DFT results

atomic Br adsorbed on Mo/N-terminated β-Mo2N(001) by RPBE//rev-vdW-DF2 (remark: the same calculation in rev-vdW-DF2 missed its lab check) -> adsorption energy (negative values indicate binding) -3.29 eV, energy of formation from HBr(g) and H2(g) -1.70 eV